[LDA] InAs (indium(III) arsenide) (P6_3mc), lattice fixed to that of InP: Voigt–Reuss–Hill shear modulus = 24.29 GPa, E_Hill = 67.16 GPa, c11 = 128.9 GPa, c12 = 85.24 GPa, c13 = 67.86 GPa; vs measured: unstrained InAs (F-43m): shear modulus = 28 GPa, Young's modulus = 74 GPa
[MACE-MPA-0 (machine-learned potential)] InAlYN3 (P3m1): Voigt–Reuss–Hill shear modulus = 68.02 GPa, E_Hill = 179.6 GPa, c11 = 277.7 GPa, c12 = 135.1 GPa, c13 = 89.62 GPa, c33 = 310.7 GPa
[PET-OMat-S (machine-learned potential)] ZrMoN2 (P4/mmm): Voigt–Reuss–Hill shear modulus = 90.64 GPa, E_Hill = 244.8 GPa, c11 = 409.9 GPa, c12 = 292.5 GPa, c13 = 130.4 GPa, c33 = 524.6 GPa
[PET-OMAD-S (machine-learned potential)] Hg4SSe2Te (Cm): Voigt–Reuss–Hill shear modulus = 12.69 GPa, E_Hill = 34.99 GPa, polycrystalline Poisson's ratio ν (Hill average) = 0.378, longitudinal sound speed in the polycrystalline material = 2.857 km s⁻¹, shear sound speed (polycrystalline) = 1.264 km s⁻¹, θ_D^el = 137.8 K
[PBE] LaScIn2O6 (P-6m2): Voigt–Reuss–Hill shear modulus = 26.84 GPa, E_Hill = 74.94 GPa, c11 = 177.6 GPa, c12 = 152.3 GPa, c13 = 66.97 GPa
[MACE-MPA-0 (machine-learned potential)] CrB-type RhTh: Voigt–Reuss–Hill shear modulus = 29.09 GPa, E_Hill = 80.54 GPa, polycrystalline Poisson's ratio ν (Hill average) = 0.384, longitudinal sound speed in the polycrystalline material = 3.609 km s⁻¹, shear sound speed (polycrystalline) = 1.566 km s⁻¹, θ_D^el = 184.0 K
[MACE-MPA-0 (machine-learned potential)] NiZrSi2 (Pmn2_1): Voigt–Reuss–Hill shear modulus = 67.06 GPa, E_Hill = 175.0 GPa
[MACE-MPA-0 (machine-learned potential)] Sn3ZrS8 (R-3m): Voigt–Reuss–Hill shear modulus = 22.47 GPa, E_Hill = 56.05 GPa, c11 = 72.91 GPa, c12 = 22.79 GPa, c13 = 16.13 GPa, c33 = 76.38 GPa
[r²SCAN] B2AlSb3 (C2221): Voigt–Reuss–Hill shear modulus = 58.70 GPa, E_Hill = 141.8 GPa, polycrystalline Poisson's ratio ν (Hill average) = 0.208, estimated Vickers hardness (empirical correlation) = 8.864 GPa, longitudinal sound speed in the polycrystalline material = 5.480 km s⁻¹
[PET-OMAD-S (machine-learned potential)] NbTiGe2Si2 (F222): Voigt–Reuss–Hill shear modulus = 104.7 GPa, E_Hill = 251.5 GPa, polycrystalline Poisson's ratio ν (Hill average) = 0.201, longitudinal sound speed in the polycrystalline material = 6.638 km s⁻¹, shear sound speed (polycrystalline) = 4.060 km s⁻¹, θ_D^el = 542.2 K
[revPBE] diamond cubic silicon (Fd-3m): Voigt–Reuss–Hill shear modulus = 61.92 GPa, E_Hill = 149.8 GPa, c11 = 149.8 GPa, c12 = 53.82 GPa, c44 = 73.42 GPa; vs measured: shear modulus = 63.7 GPa (300 K, sqrt(C44(C11-C12)/2) from single-crystal constants), Young's modulus = 161 GPa (polycrystal), C11 = 166 GPa (cubic, single crystal, 298 K), C12 = 63.9 GPa (cubic, single crystal, 298 K), C44 = 79.6 GPa (single crystal, 298 K, adiabatic)
[SevenNet-0 (machine-learned potential)] Sr2RuNbO6 (P4/mmm): Voigt–Reuss–Hill shear modulus = 62.40 GPa, E_Hill = 165.4 GPa, c11 = 269.5 GPa, c12 = 103.2 GPa, c13 = 98.15 GPa, c33 = 285.6 GPa
[PET-OMat-S (machine-learned potential)] Ti3W3C5 (Cm): Voigt–Reuss–Hill shear modulus = 144.6 GPa, E_Hill = 356.4 GPa
[MACE-MPA-0 (machine-learned potential)] Fe2BiAlO6 (R3): Voigt–Reuss–Hill shear modulus = 60.48 GPa, E_Hill = 160.6 GPa, c11 = 262.4 GPa, c12 = 128.8 GPa, c13 = 99.35 GPa, c33 = 227.8 GPa
[GFN1-xTB (tight binding)] Ti4GeC3 (P-43m): Voigt–Reuss–Hill shear modulus = 22.25 GPa, E_Hill = 62.43 GPa, c11 = 133.1 GPa, c12 = 94.34 GPa, c44 = 24.40 GPa, polycrystalline Poisson's ratio ν (Hill average) = 0.403
[PET-MAD-S 1.6 (machine-learned potential)] AlIn2P2As (P3m1): Voigt–Reuss–Hill shear modulus = 32.77 GPa, E_Hill = 84.32 GPa, c11 = 114.4 GPa, c12 = 44.99 GPa, c13 = 35.89 GPa, c33 = 130.8 GPa
[PET-OMat-S (machine-learned potential)] MoNb (Pm-3m): Voigt–Reuss–Hill shear modulus = 55.77 GPa, E_Hill = 153.8 GPa, ΔE (vs. Cmm2 phase) = -46.68 meV/atom, polycrystalline Poisson's ratio ν (Hill average) = 0.379, longitudinal sound speed in the polycrystalline material = 5.551 km s⁻¹, shear sound speed (polycrystalline) = 2.454 km s⁻¹
[LDA] NaCl-type tin(II) sulfide: Voigt–Reuss–Hill shear modulus = 36.26 GPa, E_Hill = 91.81 GPa, c11 = 169.1 GPa, c12 = 13.58 GPa, c44 = 20.53 GPa, polycrystalline Poisson's ratio ν (Hill average) = 0.266; vs measured: SnS (Pnma): shear modulus = 14.5 GPa (ultrasonic pulse echo), Young's modulus = 39.6 GPa (ultrasonic pulse echo), Poisson's ratio = 0.37 (ultrasonic pulse echo)
[MACE-MPA-0 (machine-learned potential)] TiZrLaLiO6 (P2/m): Voigt–Reuss–Hill shear modulus = 91.85 GPa, E_Hill = 232.1 GPa
[MACE-MPA-0 (machine-learned potential)] Al6CuNi5 (Cmmm): Voigt–Reuss–Hill shear modulus = 64.49 GPa, E_Hill = 171.1 GPa, polycrystalline Poisson's ratio ν (Hill average) = 0.327, longitudinal sound speed in the polycrystalline material = 6.507 km s⁻¹, shear sound speed (polycrystalline) = 3.301 km s⁻¹, θ_D^el = 479.4 K
[PBEsol] B2AlAsSb2 (P3m1): Voigt–Reuss–Hill shear modulus = 61.41 GPa, E_Hill = 150.0 GPa, c11 = 181.7 GPa, c12 = 44.26 GPa, c13 = 37.46 GPa
[MACE-MPA-0 (machine-learned potential)] NbTa2C2Si (I4mm): Voigt–Reuss–Hill shear modulus = 85.77 GPa, E_Hill = 226.5 GPa, c11 = 366.9 GPa, c12 = 187.8 GPa, c13 = 131.6 GPa, c33 = 284.8 GPa
[PBEsol] InY2N3 (P-3m1): Voigt–Reuss–Hill shear modulus = 96.06 GPa, E_Hill = 242.9 GPa, c11 = 328.0 GPa, c12 = 105.2 GPa, c13 = 92.55 GPa
[PET-MAD-S 1.6 (machine-learned potential)] rock-salt lanthanum monosulfide: Voigt–Reuss–Hill shear modulus = 44.22 GPa, E_Hill = 114.4 GPa, c11 = 197.2 GPa, c12 = 39.93 GPa, c44 = 29.48 GPa, polycrystalline Poisson's ratio ν (Hill average) = 0.293
[PET-OMat-S (machine-learned potential)] WTi3Si8 (Amm2): Voigt–Reuss–Hill shear modulus = 82.68 GPa, E_Hill = 207.1 GPa, polycrystalline Poisson's ratio ν (Hill average) = 0.253, longitudinal sound speed in the polycrystalline material = 6.840 km s⁻¹, shear sound speed (polycrystalline) = 3.936 km s⁻¹, θ_D^el = 535.9 K
[MACE-MPA-0 (machine-learned potential)] Hf2NbNiSi4 (Pm): Voigt–Reuss–Hill shear modulus = 67.73 GPa, E_Hill = 178.7 GPa, polycrystalline Poisson's ratio ν (Hill average) = 0.319, longitudinal sound speed in the polycrystalline material = 5.524 km s⁻¹, shear sound speed (polycrystalline) = 2.849 km s⁻¹, θ_D^el = 381.3 K
[r²SCAN] ZnMg3O4 (P4/mmm): Voigt–Reuss–Hill shear modulus = 119.2 GPa, E_Hill = 291.6 GPa, c11 = 345.8 GPa, c12 = 66.99 GPa, c13 = 113.1 GPa
[SevenNet-0 (machine-learned potential)] NaScF4 (R-3m): Voigt–Reuss–Hill shear modulus = 28.01 GPa, E_Hill = 72.85 GPa, c11 = 114.1 GPa, c12 = 60.35 GPa, c13 = 33.85 GPa, c33 = 80.67 GPa
[GFN1-xTB (tight binding)] Al3PAs2 (I-4m2): Voigt–Reuss–Hill shear modulus = 31.25 GPa, E_Hill = 81.32 GPa, c11 = 118.0 GPa, c12 = 32.12 GPa, c13 = 54.63 GPa, c33 = 95.26 GPa
[PET-MAD-S 1.6 (machine-learned potential)] Tl2BrI (P4/mmm): Voigt–Reuss–Hill shear modulus = 12.58 GPa, E_Hill = 31.25 GPa, c11 = 42.01 GPa, c12 = 8.35 GPa, c13 = 10.12 GPa, c33 = 40.49 GPa
[PET-MAD-S 1.6 (machine-learned potential)] Zn2Au3 (R-3m): Voigt–Reuss–Hill shear modulus = 16.25 GPa, E_Hill = 46.34 GPa, c11 = 119.1 GPa, c12 = 99.39 GPa, c13 = 85.74 GPa, c33 = 166.7 GPa
[PBEsol] B4AsPN2 (P-42m): Voigt–Reuss–Hill shear modulus = 194.2 GPa, E_Hill = 449.6 GPa, c11 = 413.6 GPa, c12 = 108.4 GPa, c13 = 113.4 GPa, c33 = 474.4 GPa